Ba$_2$NbO$_6$Sc (Amm2, no. 38) | RPBE | computed smallest direct gap 1.882 eV
Zr3TiO6Se2 (Pm) | DFT-HSE06 | computed band gap 1.9 eV
AsBInSb (R3m, no. 160), pressure: 1 GPa | DFT-PBEsol | lattice constant a 3.302 Å | lattice constant c 25.97 Å | density 6.548 g/cm³ | mean distance to the nearest neighbour 2.283 Å | shortest distance from As to its first shell of neighbours 2.017 Å | longest distance from As to its first shell of neighbours 2.017 Å
Li8TiO6 (R-3), at 9 GPa | DFT-PBEsol | volume 8 Å³/atom
CsFe2SiAs (I4mm), +1.5% biaxial strain in the (001) plane | DFT-PBEsol | volume 21 Å³/atom
Mn$_5$Na$_7$O$_{12}$ (C2, no. 5) | DFT-r2SCAN | net magnetic moment 0.8 μB/atom
AlInN$_2$ (P-6m2, no. 187), pressure: 8 GPa | HSE06@PBE | computed smallest direct gap 2.747 eV; vs experiment: Al0.5In0.5N (alloy, wurtzite, P63mc): optical gap 2.56 eV (film, sputtered on sapphire, degenerate n-type 10^20-10^21 cm-3, Burstein-Moss shifted)
Be3CaO4 (I-42m) | r²SCAN+rVV10 | bulk modulus 160 GPa
willemite-II N$_4$Si$_3$ (I-43d, no. 220), under uniaxial strain of +1.2% in the [111] direction | HSE06@PBE | computed smallest direct gap 5.576 eV; vs experiment: unstrained N4Si3 (c (cubic), Fd-3m): band gap 4.8 eV
MgZnTe2 (P-4m2), +2% biaxial strain in the (001) plane | DFT-PBEsol (remark: without LO-TO splitting) | highest zone-center phonon frequency 264 cm-1
MnO$_8$RuSr$_4$ (Cmmm, no. 65) | PBE+U | volume 14 Å³/atom
Ag$_{10}$CoO$_{12}$Pb$_3$ (C2, no. 5) | PBE+U | largest spin moment on one atom 3.020 μB